Within r2SCAN+rVV10, AsF5N4S4 [P21/m] is found to have a mean Bader basin volume (As) of 5.4 Å³, a mean Bader basin volume (N) of 14.9 Å³, a mean Bader basin volume (S) of 18.1 Å³ and a mean Bader basin volume (F) of 15.4 Å³.

MoTi [Amm2] was studied in DFT-r2SCAN, where its reflectance (450 nm) equals 54 %, its reflectance (550 nm) equals 56 %, its reflectance (633 nm) equals 60 % and its reflectance (650 nm) equals 60 %.

Al5CuPdSr [Imm2] was studied in DFT-r2SCAN, where its permittivity at 633 nm (ε1) equals 1.2 and its permittivity at 633 nm (ε2) equals 25.

Within DFT-r2SCAN, ScPd8Al2 [Immm] is found to have a resistivity times mean free path along worst axis of 19.7 ×10⁻¹⁶ Ω m².